Calculated properties

At the HSE06 hybrid DFT level, a fluorine-for-oxygen substitution adjacent to a fluorine-for-oxygen substitution in theta-Al₂O₃ (charge +1, spin 1/2, on the O site with 3 Al at a mean 1.83 Å and the O site with 3 Al at a mean 1.79 Å, about C1 symmetry) (remark: this charge is never the stable one) shows a total spin population on the Al atoms of 0.59 electrons, a total spin population on the F atoms of 0.17 electrons and a total spin population on the O atoms of 0.23 electrons.